First-principles data

* GaAlN2 (Pm), neutral Ga vacancy (site 4 of 4), 32-atom cell: PBEsol average outward movement of the atoms coordinating the defect site 0.181 angstrom, largest displacement magnitude among host-lattice atoms 0.207 angstrom
* B4Sb3As (P-43m): HSE06 calculated bandgap 1.36 eV
* TiTaSi4 (F222): optB88-vdW D(E) averaged from about 0.2 eV below to about 0.2 eV above EF 0.254 states/eV per atom
* GaAl4As5 (I-4), (100) surface, 9.0 Å film: PBE ionization potential 4.79 eV
* WSSe (R3m), ultrathin sheet, 2-layer stack: PBE+D3(BJ) average nearest-neighbour interatomic distance 2.454 angstrom, distance between the outermost atomic planes 9.528 angstrom, average spacing between neighboring layers 6.266 angstrom
* SiGeO4 (Cmmm), (100) surface, 9.2 Å film: PBE average nearest-neighbour interatomic distance 1.792 angstrom, slab thickness d between the centres of the outermost atoms 8.682 angstrom, shortest nearest-neighbor distance 1.716 angstrom
* 4Hb-TaSe2, ultrathin sheet, 3-layer stack: r2SCAN vacuum work function 4.81 eV
* alpha-PtO2 (P-3m1), ultrathin sheet, 2-layer stack: vdW-DF-C09 cleaving energy 0.65 J m⁻²